Computed values

* beta-SiC, Ga_C: r2SCAN meta-GGA (remark: may be far off, from a poor partition) Q_Bader(Ga), q = 0 -0.71 e, Q_Bader(Ga), q = -1 -0.73 e
* fluorinated β-Ga2O3(010) with 11.6 F/nm², top Ga atom (originally bonded to 3 F and 2 O) carrying 1 OH (the surface has 1 F fewer), 1.37 nm² slab cell: r²SCAN+rVV10 (remark: the surface is metastable, as it has a lower form) Bader charge of the Ga atom 2.07 e, Q_Bader(ligands, total) -0.60 e, displacement of the Ga atom away from the surface 0.01 Å, d_min(Ga–surface) 1.86 Å, Nb(Ga–surface), remaining 4
* clean InN (10-10) facet, neutral Ga atom on In's site, in-plane supercell area 1.61 nm²: r²SCAN+rVV10 Bader charge of the Ga atom (in the top atomic layer) 1.51 e, Bader charge of the Ga atom (in the second atomic layer) 1.67 e, Bader charge of the Ga atom (in the third atomic layer) 1.63 e, Bader charge of the Ga atom (in the fourth atomic layer) 1.65 e, Bader charge of the Ga atom (in the sixth atomic layer) 1.65 e
* clean AlN(10-10), reaction Ga (adatom) + Al (top layer) → Ga (top layer) + Al (adatom) (incorporation of an adatom), 1.23 nm² cell: r²SCAN+rVV10 Bader charge of the Ga atom (as an adatom) 0.19 e, Bader charge of the Ga atom (in the top layer) 0.95 e
* 2H-MoSe2 [P63/mmc, no. 194], Ga_Mo: r²SCAN+rVV10 Q_Bader(Ga), q = -1 1.06 e, Q_Bader(Ga), q = -2 1.09 e, Q_Bader(Ga), q = -3 1.08 e
* fivefold site on the (01-12) surface of GaF3, top Ga atom (originally bonded to 5 F) carrying 2 HCOO (the surface has 2 F fewer), 2.01 nm² slab cell: r²SCAN+rVV10 (remark: a state may be metastable) Bader charge of the Ga atom 2.20 e, Q_Bader(ligands, total) -1.23 e, displacement of the Ga atom away from the surface 0.22 Å, d_min(Ga–surface) 1.89 Å, Nb(Ga–surface), remaining 4